{"formula": "Mg3Y2Cu", "sg": "P6_3/mmc", "xc": "HSE", "remark": "doubtful: it includes the strain energy of another functional's geometry", "formation enthalpy [eV atom⁻¹]": -0.1}